Calculated properties

Mn₅CsSe₈ (C2/m) by r2SCAN -> shortest Mn–Se bond length 2.52 angstrom, shortest Cs–Se bond length 3.65 angstrom
SrCa12Zn6 (Im-3) by r2SCAN -> formation energy per atom -0.11 eV/atom